rhombohedral YNi$_2$RuGa$_4$ [R$\bar{3}$m, no. 166] was studied in r2SCAN, where its interband part of Im ε(ω) at a photon energy of 3 eV equals 12 and its interband part of Im ε(ω) at a photon energy of 5 eV equals 8.8.

tetragonal MgRu$_2$Ga$_2$ [P4/mbm, no. 127] was studied in r2SCAN, where its interband part of Im ε(ω) at a photon energy of 0.5 eV equals 26, its interband part of Im ε(ω) at a photon energy of 0.75 eV equals 58, its interband part of Im ε(ω) at a photon energy of 1 eV equals 38, its interband part of Im ε(ω) at a photon energy of 1.25 eV equals 29, its interband part of Im ε(ω) at a photon energy of 1.5 eV equals 24 and its interband part of Im ε(ω) at a photon energy of 2 eV equals 14.

Within r2SCAN, TaW3 [P4/mmm] is found to have an interband part of Im ε(ω) at a photon energy of 3 eV of 20 and an interband part of Im ε(ω) at a photon energy of 5 eV of 20.

Within r2SCAN, tetragonal YSc$_2$Ru$_3$ [P4/mmm, no. 123] is found to have an interband part of Im ε(ω) at a photon energy of 0.5 eV of 29, an interband part of Im ε(ω) at a photon energy of 0.75 eV of 14, an interband part of Im ε(ω) at a photon energy of 1 eV of 6.6, an interband part of Im ε(ω) at a photon energy of 1.25 eV of 5.8, an interband part of Im ε(ω) at a photon energy of 1.5 eV of 7.2 and an interband part of Im ε(ω) at a photon energy of 2 eV of 10.

monoclinic NbCuGa [P2$_1$/m, no. 11] was studied in r2SCAN, where its interband part of Im ε(ω) at a photon energy of 0.5 eV equals 56, its interband part of Im ε(ω) at a photon energy of 0.75 eV equals 40, its interband part of Im ε(ω) at a photon energy of 1 eV equals 28, its interband part of Im ε(ω) at a photon energy of 1.25 eV equals 24, its interband part of Im ε(ω) at a photon energy of 1.5 eV equals 24 and its interband part of Im ε(ω) at a photon energy of 2 eV equals 22.

Within r2SCAN, YRu2Ga2 [I4/mmm] is found to have an interband part of Im ε(ω) at a photon energy of 0.5 eV of 50, an interband part of Im ε(ω) at a photon energy of 0.75 eV of 37, an interband part of Im ε(ω) at a photon energy of 1 eV of 25, an interband part of Im ε(ω) at a photon energy of 1.25 eV of 24, an interband part of Im ε(ω) at a photon energy of 1.5 eV of 25 and an interband part of Im ε(ω) at a photon energy of 2 eV of 27.

hexagonal Ca$_2$CuAl$_3$ [P6$_3$/mmc, no. 194] was studied in r2SCAN, where its interband part of Im ε(ω) at a photon energy of 3 eV equals 11 and its interband part of Im ε(ω) at a photon energy of 5 eV equals 6.1.

tetragonal ThPb [I4$_1$/amd, no. 141] was studied in r2SCAN, where its interband part of Im ε(ω) at a photon energy of 0.5 eV equals 77, its interband part of Im ε(ω) at a photon energy of 0.75 eV equals 50, its interband part of Im ε(ω) at a photon energy of 1 eV equals 38, its interband part of Im ε(ω) at a photon energy of 1.25 eV equals 30, its interband part of Im ε(ω) at a photon energy of 1.5 eV equals 24 and its interband part of Im ε(ω) at a photon energy of 2 eV equals 22.